Computed values

bare, unpassivated (110) RuAl, surface Ru atom (bonded to 6 Al and 4 Ru, and to Cl and W of the adsorbate; 0.2 Å above the adsorbate-free surface's top heavy atom; one of 2 alike) beside intact adsorbed WOCl4, coverage 1.00 × 10¹⁴ cm⁻²
functional: RPBE ΔSCF on r2SCAN+rVV10 geometries
remark: its lab check passed, but had no case like this; at best metastable, as a reacted form is lower
binding energy offset of the ruthenium 3d5/2 photoemission peak from the substrate's own peak: 0.25 eV